CsCrGeSeS3 (R-3, No. 148), elements: metals; r²SCAN; lowest E_f (antisite pair) 2.38 eV
AgPaO3 (R-3c, No. 167); r²SCAN; G 44 GPa; tensile modulus 121 GPa
L21 SmAg2In; r²SCAN; D_calc 9.22 g/cm3; energy relative to competing phases -25 meV per atom; D(E_F) 0.32 per eV per atom
AlAs (Pbam, No. 55); r²SCAN+rVV10; D_calc 3.65 g/cm3; energy relative to competing phases 45 meV per atom; cohesive energy 3.97 eV per atom; vs experiment: AlAs (cubic, F-43m): density = 3.731 g/cm³ (single crystal); AlAs (zincblende, F-43m): cohesive energy = 774 kJ/mol (298 K, atomization enthalpy from thermochemical data)
NiAsP (P2_13, No. 198); OFR2; net magnetic moment μ 0.00 μB/atom
Mg9NiAu6 (Pm-3m, No. 221); r²SCAN; net magnetic moment μ 0.00 μB/atom
LaOs4B4 (P42/n); r²SCAN; V/N 12.9 Å³ per atom
Be4B6O13 (I-43m, No. 217); HSE; calculated band-gap energy 8.61 eV